Task: estimate the HSE06 result for Ag$_3$Sc$_3$Se$_5$Te (P31m, no. 157) (remark: doubtful: it includes the strain energy of another functional's geometry).
Answer: excess enthalpy over a mechanical mixture of P$\bar{3}$m1 ScAgTe$_2$ and P$\bar{3}$m1 ScAgSe$_2$ 4.709 meV per atom